DFT results

Q: What does DFT (PBEsol) give for tetragonal KLaTi2Se6 [P4/mmm, tetragonal]?
A: The average DOS within approximately ±0.2 eV of the Fermi level is 0.331 states/eV per atom.

Task: estimate the DFT (PBEsol) result for orthorhombic Hf2SiNb2N5 [Immm, orthorhombic].
Answer: average DOS within approximately ±0.2 eV of the Fermi level 0.360 states/eV per atom